DFT results

* amorphous In-Zn oxide (In:Zn = 1:1), In atom (bonded to 6 O; 2.71 Å from the defect) at interstitial H (charge +1; as a hydroxyl; nearest metals In at 2.6 Å, In at 2.7 Å, In at 2.7 Å, In at 2.8 Å and In at 2.9 Å): DFT (r2SCAN) (remark: not checked against measurements; a learned potential made the glass; without the cell's charged background, about 0.2 eV higher per unit of positive charge; with the core hole its sign may differ) In 1s XPS binding energy shift (initial-state approximation) referenced to the mean of all In sites in the defect-free film 0.04 eV, initial-state ΔBE(In 1s) vs. the same atom without the defect -0.07 eV
* amorphous multicomponent oxide with In, Ga and Zn cations in a mole ratio of 3:1:1, In atom (bonded to 5 O; to 6 O without the defect; 2.50 Å from the defect) at an O vacancy (charge +2; the missing O was bonded to 2 In, 1 Ga and 1 Zn; nearest metals Zn at 2.3 Å, In at 2.5 Å, In at 2.7 Å, Ga at 2.9 Å and In at 3.1 Å): DFT (r2SCAN) (remark: not checked against measurements; a learned potential made the glass; without the cell's charged background, about 0.2 eV higher per unit of positive charge; with the core hole its sign may differ) In 1s XPS binding energy shift (initial-state approximation) referenced to the mean of all In sites in the defect-free film -0.06 eV, initial-state ΔBE(In 1s) vs. the same atom without the defect 0.24 eV
* amorphous In-Ga-Zn oxide (In:Ga:Zn = 5:1:6), In atom (neighbours O at 2.18, 2.23, 2.24, 2.25 and 2.30 Å; H at 1.77 Å; nearest metal Zn at 2.96 Å; 1.77 Å from the defect) at interstitial H (charge -1; as H on metal; nearest metals In at 1.8 Å, In at 1.9 Å, In at 2.8 Å, Ga at 3.1 Å and In at 3.5 Å): DFT (r2SCAN) (remark: not checked against measurements; a learned potential made the glass; usually not the lowest form at this charge; includes a lasting rearrangement of the glass; without the cell's charged background, about 0.2 eV higher per unit of positive charge; with the core hole its sign may differ) In 1s XPS binding energy shift (initial-state approximation) referenced to the mean of all In sites in the defect-free film -0.08 eV, initial-state ΔBE(In 1s) vs. the same atom without the defect -0.11 eV
* amorphous In-Ga oxide (In:Ga = 1:5), In atom (bonded to 6 O; 3.53 Å from the defect) at an O vacancy (charge 0; the missing O was bonded to 3 Ga; nearest metals Ga at 1.4 Å, Ga at 1.8 Å, Ga at 2.2 Å, Ga at 3.4 Å and Ga at 3.4 Å): DFT (r2SCAN) (remark: not checked against measurements; a learned potential made the glass; with the core hole its sign may differ) In 1s XPS binding energy shift (initial-state approximation) referenced to the mean of all In sites in the defect-free film -0.44 eV, initial-state ΔBE(In 1s) vs. the same atom without the defect -0.04 eV
* amorphous oxide of In and Ga in the atomic ratio 2:1, In atom (bonded to 6 O; 2.55 Å from the defect) at interstitial H (charge +1; as a hydroxyl; nearest metals In at 2.3 Å, In at 2.5 Å, In at 2.8 Å, In at 2.8 Å and In at 2.8 Å): DFT (r2SCAN) (remark: not checked against measurements; a learned potential made the glass; without the cell's charged background, about 0.2 eV higher per unit of positive charge; with the core hole its sign may differ) In 1s XPS binding energy shift (initial-state approximation) referenced to the mean of all In sites in the defect-free film -0.08 eV, initial-state ΔBE(In 1s) vs. the same atom without the defect -0.04 eV
* amorphous In-Ga-Zn oxide (In:Ga:Zn = 4:1:1), In atom (bonded to 6 O; 3.95 Å from the defect) at an O vacancy with one H 2.5 Å away (charge -1; as H on metal; the missing O was bonded to 4 In; the metals nearest to the vacant site are In at 1.9 Å, In at 2.0 Å, In at 2.0 Å, In at 2.4 Å and In at 3.7 Å): DFT (r2SCAN) (remark: not checked against measurements; a learned potential made the glass; the structure isn't a minimum in HSE06; it may ionize in a larger cell; metals trap two of the electrons, and in HSE06 such forms are almost never as stable as charge +1; includes a lasting rearrangement of the glass; without the cell's charged background, about 0.2 eV higher per unit of positive charge; with the core hole its sign may differ) In 1s XPS binding energy shift (initial-state approximation) referenced to the mean of all In sites in the defect-free film -0.35 eV, initial-state ΔBE(In 1s) vs. the same atom without the defect 0.22 eV
* amorphous multicomponent oxide with In, Ga and Zn cations in a mole ratio of 10:1:1, In atom (bonded to 6 O; 3.01 Å from the defect) at interstitial H (charge +1; as a hydroxyl; nearest metals Zn at 2.5 Å, In at 2.8 Å, In at 2.9 Å, In at 3.0 Å and In at 3.0 Å): DFT (r2SCAN) (remark: not checked against measurements; a learned potential made the glass; the structure isn't a minimum in HSE06; includes a lasting rearrangement of the glass; without the cell's charged background, about 0.2 eV higher per unit of positive charge; with the core hole its sign may differ) In 1s XPS binding energy shift (initial-state approximation) referenced to the mean of all In sites in the defect-free film -0.12 eV, initial-state ΔBE(In 1s) vs. the same atom without the defect 0.30 eV
* amorphous oxide of In and Zn in the atomic ratio 2:1, In atom (bonded to 6 O; 3.07 Å from the defect) at interstitial H (charge -1; as H on metal; nearest metals In at 1.9 Å, In at 2.0 Å, Zn at 2.9 Å, In at 3.1 Å and In at 3.1 Å): DFT (r2SCAN) (remark: not checked against measurements; a learned potential made the glass; usually not the lowest form at this charge; without the cell's charged background, about 0.2 eV higher per unit of positive charge; with the core hole its sign may differ) In 1s XPS binding energy shift (initial-state approximation) referenced to the mean of all In sites in the defect-free film -0.15 eV, initial-state ΔBE(In 1s) vs. the same atom without the defect 0.03 eV
* amorphous In-Ga-Zn oxide (In:Ga:Zn = 5:1:3), In atom (bonded to 5 O; 2.18 Å from the defect) at an O vacancy holding one H (charge -1; as H on metal; the missing O was bonded to 4 In; nearest metals In at 1.7 Å, In at 1.8 Å, In at 2.2 Å, In at 2.4 Å and Zn at 3.2 Å): DFT (r2SCAN) (remark: not checked against measurements; a learned potential made the glass; it may ionize in a larger cell; metals trap two of the electrons, and in HSE06 such forms are almost never as stable as charge +1; without the cell's charged background, about 0.2 eV higher per unit of positive charge; with the core hole its sign may differ) In 1s XPS binding energy shift (initial-state approximation) referenced to the mean of all In sites in the defect-free film 0.09 eV, initial-state ΔBE(In 1s) vs. the same atom without the defect 0.16 eV
* low-density a-InGaZnO4 (ρ = 4.75 g/cm³), In atom (bonded to 5 O and 1 H; to 6 O without the defect; 2.07 Å from the defect) at an O vacancy holding two H (charge 0; as two H on metals; the missing O was bonded to 2 In, 1 Ga and 1 Zn; nearest metals In at 2.0 Å, Ga at 2.3 Å, Zn at 2.6 Å, In at 2.6 Å and Zn at 3.5 Å): DFT (r2SCAN) (remark: not checked against measurements; a learned potential made the glass; includes a lasting rearrangement of the glass; with the core hole its sign may differ) In 1s XPS binding energy shift (initial-state approximation) referenced to the mean of all In sites in the defect-free film -0.02 eV, initial-state ΔBE(In 1s) vs. the same atom without the defect 0.16 eV
* amorphous oxide of In and Ga in the atomic ratio 1:1, In atom (bonded to 5 O; 2.75 Å from the defect) at interstitial H (charge +1; as a hydroxyl; nearest metals Ga at 2.3 Å, Ga at 2.5 Å, In at 2.7 Å, In at 2.8 Å and Ga at 3.3 Å): DFT (r2SCAN) (remark: not checked against measurements; a learned potential made the glass; includes a lasting rearrangement of the glass; without the cell's charged background, about 0.2 eV higher per unit of positive charge; with the core hole its sign may differ) In 1s XPS binding energy shift (initial-state approximation) referenced to the mean of all In sites in the defect-free film 0.29 eV, initial-state ΔBE(In 1s) vs. the same atom without the defect 0.11 eV
* amorphous oxide of In and Zn in the atomic ratio 5:1, In atom (bonded to 5 O and 1 H; to 6 O without the defect; 1.98 Å from the defect) at an O vacancy holding one H (charge +1; as H on metal; the missing O was bonded to 3 In; nearest metals In at 1.9 Å, In at 2.0 Å, In at 2.1 Å, In at 3.6 Å and In at 3.7 Å): DFT (r2SCAN) (remark: not checked against measurements; a learned potential made the glass; without the cell's charged background, about 0.2 eV higher per unit of positive charge; with the core hole its sign may differ) In 1s XPS binding energy shift (initial-state approximation) referenced to the mean of all In sites in the defect-free film 0.39 eV, initial-state ΔBE(In 1s) vs. the same atom without the defect 0.48 eV
* amorphous oxide of In and Ga in the atomic ratio 1:2, In atom (with a share of the trapped electrons; neighbours O at 2.10, 2.10 and 2.19 Å; nearest metal Ga at 2.67 Å; 1.67 Å from the defect) at an O vacancy (charge 0; the missing O was bonded to 1 In and 2 Ga; nearest metals In at 1.7 Å, Ga at 1.8 Å, Ga at 2.8 Å, Ga at 3.1 Å and In at 3.3 Å): DFT (r2SCAN) (remark: not checked against measurements; a learned potential made the glass; includes a lasting rearrangement of the glass; with the core hole its sign may differ) In 1s XPS binding energy shift (initial-state approximation) referenced to the mean of all In sites in the defect-free film 0.43 eV, initial-state ΔBE(In 1s) vs. the same atom without the defect 0.34 eV
* amorphous multicomponent oxide with In, Ga and Zn cations in a mole ratio of 3:2:1, In atom (neighbours O at 2.14, 2.15, 2.16, 2.20, 2.45 and 2.51 Å; nearest metal In at 3.17 Å; 2.19 Å from the defect) at an O vacancy (charge +2; the missing O was bonded to 2 In, 1 Ga and 1 Zn; nearest metals Ga at 2.0 Å, In at 2.1 Å, Zn at 2.2 Å, In at 2.2 Å and In at 3.4 Å): DFT (r2SCAN) (remark: not checked against measurements; a learned potential made the glass; without the cell's charged background, about 0.2 eV higher per unit of positive charge; with the core hole its sign may differ) In 1s XPS binding energy shift (initial-state approximation) referenced to the mean of all In sites in the defect-free film 0.42 eV, initial-state ΔBE(In 1s) vs. the same atom without the defect 0.44 eV
* amorphous multicomponent oxide with In, Ga and Zn cations in a mole ratio of 2:3:1, In atom (bonded to 6 O; 3.58 Å from the defect) at an O vacancy (charge 0; the missing O was bonded to 1 In and 2 Ga; nearest metals In at 1.6 Å, Ga at 1.8 Å, Ga at 2.1 Å, In at 2.9 Å and In at 3.6 Å): DFT (r2SCAN) (remark: not checked against measurements; a learned potential made the glass; with the core hole its sign may differ) In 1s XPS binding energy shift (initial-state approximation) referenced to the mean of all In sites in the defect-free film 0.19 eV, initial-state ΔBE(In 1s) vs. the same atom without the defect -0.07 eV
* amorphous In2O3, In atom (bonded to 6 O; 3.88 Å from the defect) at an O vacancy with one H 3.3 Å away (charge -1; as H on metal; the missing O was bonded to 3 In; the metals nearest to the vacant site are In at 1.4 Å, In at 1.9 Å, In at 2.3 Å, In at 3.1 Å and In at 3.8 Å): DFT (r2SCAN) (remark: not checked against measurements; a learned potential made the glass; metals trap two of the electrons, and in HSE06 such forms are almost never as stable as charge +1; without the cell's charged background, about 0.2 eV higher per unit of positive charge; with the core hole its sign may differ) In 1s XPS binding energy shift (initial-state approximation) referenced to the mean of all In sites in the defect-free film -0.26 eV, initial-state ΔBE(In 1s) vs. the same atom without the defect -0.10 eV
* amorphous In-Ga-Zn oxide (In:Ga:Zn = 1:3:2), In atom (neighbours O at 2.08, 2.09, 2.10, 2.17, 2.38 and 2.39 Å; nearest metal Zn at 2.94 Å; 2.59 Å from the defect) at interstitial H (charge +1; as a hydroxyl; nearest metals Zn at 2.3 Å, In at 2.6 Å, Ga at 2.8 Å, Zn at 2.9 Å and Ga at 2.9 Å): DFT (r2SCAN) (remark: not checked against measurements; a learned potential made the glass; includes a lasting rearrangement of the glass; without the cell's charged background, about 0.2 eV higher per unit of positive charge; with the core hole its sign may differ) In 1s XPS binding energy shift (initial-state approximation) referenced to the mean of all In sites in the defect-free film -0.15 eV, initial-state ΔBE(In 1s) vs. the same atom without the defect -0.55 eV
* amorphous oxide of In and Ga in the atomic ratio 3:1, In atom (bonded to 6 O; 3.29 Å from the defect) at interstitial H (charge -1; as H on metal; nearest metals In at 1.8 Å, Ga at 2.1 Å, In at 2.7 Å, In at 2.9 Å and In at 3.3 Å): DFT (r2SCAN) (remark: not checked against measurements; a learned potential made the glass; usually not the lowest form at this charge; without the cell's charged background, about 0.2 eV higher per unit of positive charge; with the core hole its sign may differ) In 1s XPS binding energy shift (initial-state approximation) referenced to the mean of all In sites in the defect-free film -0.24 eV, initial-state ΔBE(In 1s) vs. the same atom without the defect -0.09 eV